{"formula": "Ru16SiGe", "sg": "C2/m", "xc": "SOGGA", "remark": "doubtful: it includes the strain energy of another functional's geometry", "mixing energy relative to Ru8Ge and Ru8Si in the I4/mmm structure [meV per atom]": 0.498}